Simulation summary

Task: estimate the r²SCAN result for antipolar orthorhombic (Pbca) HfO2 with Si on 6.25% of the cation sites (clamped to the polar phase's (001) plane at -2% biaxial strain, in its own lowest orientation, one quasi-random Hf30Si2O64 cell) (remark: not checked against measurements).
Answer: energy relative to the polar orthorhombic Pca2_1 film 0.5 meV per formula unit

Task: estimate the DD-PBE0 on HSE06 geometries result for C at the O position next to N at the O position in monoclinic hafnia (P2_1/c, #14) (charge +2, spin 1/2, on the O site with 3 Hf at a mean 2.08 Å and the O site with 3 Hf at a mean 2.08 Å, about C1 symmetry, nucleus: Hf with 6 O at 2.03 to 2.25 Å and 1 C at 2.38 Å, 2.38 Å from the atom with the most spin).
Answer: Voronoi atomic spin population ρ 0.047 electrons

Task: estimate the HSE06 (relaxed in HSE06) result for O vacancy in amorphous In–Ga–Zn–O with a cation ratio In:Ga:Zn of 1:1:4 (sample #1, 156 atoms) (remark: a learned potential made the glass; not checked against measurements; the RPA puts such levels lower in energy).
Answer: trap depth below EC of the (+2/0) level, with the energetically preferred site taken for each charge -0.02 eV

Q: What does r²SCAN-D4//PBE0-D3(BJ) give for the gas-phase reaction SnH3I → SnH3 + I?
A: The ΔH_diss(298 K) of the bond is 263.2 kJ mol⁻¹.

Q: What does ωB97M-V/SMD//B3LYP-D4 give for the reaction H2O2 + GeH(OH)2(SiH3) → H2O + Ge(OH)3(SiH3) in aqueous solution (in pure water, 1 M undissociated molecules, continuum solvation only) (remark: checked against only a few measurements)?
A: The G(products) − G(reactants) at 25 °C is -381.6 kJ mol⁻¹ and the reaction energy (electronic, no ZPE or thermal corrections) is -399.1 kJ mol⁻¹.

Q: What does r²SCAN give for Ir_Ta substitutional defect in amorphous Ta75Si25 (mean across local environments, one per site) (remark: not checked against measurements; a learned potential made the glass; sites were chosen for an easy hop of the host's atom)?
A: The vacancy binding energy, Eb, with a neighbouring Ta vacancy (positive if attractive) is 0.05 eV, the jump barrier into an adjacent tantalum vacancy is 1.34 eV and the relative activation energy for vacancy hopping vs Ta (barrier difference less binding) is 0.81 eV.

Q: What does optB88-vdW//rev-vdW-DF2 give for CH3C(O)CHCHCHCH* + O* → CH2C(O)CHCHCHCH* + OH* on Ir(211) (remark: not checked against measurements)?
A: The ΔE_rxn (species adsorbed separately) is -0.35 eV.

Q: What does r²SCAN+rVV10 give for CoCp2 adsorbed on TiN(111), with a full layer of O in the places of the next N (undissociated, 1.08 molecules/nm²) (remark: an idealized termination)?
A: The net Bader charge of the adsorbate is 0.73 e, the adsorption-induced work function change is -3.23 eV and the adsorbate magnetic moment, Hirshfeld spin analysis, magnitude is 0.22 μB.

Task: estimate the r²SCAN result for an O atom (bonded to 1 Ga and 2 Zn; 3.35 Å from the defect) at interstitial H (charge -1; as a hydroxyl; nearest metals Zn at 2.3 Å, Zn at 2.4 Å, Ga at 2.5 Å, Zn at 2.5 Å and Zn at 2.6 Å) in a-Ga-Zn-O (cation ratio Ga:Zn = 1:5) (remark: such values missed their lab check; a learned potential made the glass; it may ionize in a larger cell; metals trap two of the electrons, and in HSE06 such forms are almost never as stable as charge +1; includes a lasting rearrangement of the glass; the sign means little, as η is near 1).
Answer: ¹⁷O C_Q 3.50 MHz and η (EFG) 0.97

Q: What does r²SCAN give for an O vacancy with added N near the interface of amorphous HfO2 on amorphous In3GaZn2O8 (6.4 Å into the amorphous In3GaZn2O8 from interface 1) (remark: one site in one model; shallow levels aren't counted; includes a wider rearrangement of the stack)?
A: The stable charge state at the a-In3GaZn2O8 VBM is 3 e and the equilibrium defect charge in the n-type limit, EF = EC of amorphous In3GaZn2O8 is -1 e.

Q: What does rev-vdW-DF2 give for AlH2(N(CH3)3)* on Ni(111)?
A: The net Bader charge of the adsorbate is 1.07 e, the ΔΦ upon adsorption (1 adsorbate per 0.85 nm²) is -2.68 eV and the maximum harmonic vibrational wavenumber of the adsorbate is 3040 cm⁻¹.

Q: What does rev-vdW-DF2 give for AlH3(N(CH3)3) adsorption on Al/Co-terminated CoAl(110)?
A: The minimum adsorbate–surface Al–Co distance is 2.41 angstrom, the shortest Al_ads–Al_surf distance is 2.79 angstrom, the minimum adsorbate–surface H–Co distance is 1.54 angstrom, the r(Al–N) within the adsorbate is 2.10 angstrom, the r_max(C–N), adsorbate-internal bonds is 1.49 angstrom and the r_max(Al–H), adsorbate-internal bonds is 1.92 angstrom.

Q: What does vdW-DF2 give for 1,2,4-triazole adsorbed on bare Mo(110) (undissociated, 0.89 molecules/nm²) (remark: the same calculation in r2SCAN+rVV10 missed its lab check)?
A: The binding energy to the surface (negative if bound) is -1.07 eV.

Task: estimate the HSE06 on r²SCAN geometries result for a Zn atom (bonded to 4 O; 2.67 Å from the defect) at interstitial H (charge -1; as a hydroxyl; nearest metals Zn at 2.3 Å, Zn at 2.3 Å, Zn at 2.4 Å, Zn at 2.5 Å and Zn at 2.7 Å) in a-In-Zn-O (cation ratio In:Zn = 1:3) (remark: such values missed their lab check; a learned potential made the glass; it may ionize in a larger cell; metals trap two of the electrons, and in HSE06 such forms are almost never as stable as charge +1; includes a lasting rearrangement of the glass).
Answer: C_Q(⁶⁷Zn) 21.8 MHz

Q: What does HSE06 on r²SCAN geometries give for an O atom (neighbours Ga at 1.89 Å (which has 4 O), Ga at 2.05 Å (5 O), In at 2.32 Å (5 O), In at 2.35 Å (5 O); 2.8 Å from the defect) at an O vacancy (charge 0; the missing O was bonded to 3 In and 1 Zn; nearest metals Zn at 1.6 Å, In at 1.6 Å, In at 2.3 Å, In at 2.5 Å and Ga at 3.6 Å) in InGaZnO4 in the amorphous state (remark: such values missed their lab check; a learned potential made the glass)?
A: The ¹⁷O C_Q is 2.59 MHz and the η (EFG) is 0.70.

Task: estimate the dielectric-dependent range-separated hybrid r²SCAN result for Cr on N's site in free-standing monolayer h-BN.
Answer: ground-state charge for electron chemical potential at midgap 0.00 e, maximum stable charge state 2 e and most negative thermodynamically stable charge -1 e